crystal	theory	remark	work of separation [J/m²]
fcc Al(111) grown on triclinic In4Sn3O12(001)	r2SCAN+rVV10	this method failed a lab check: work of separation	2.45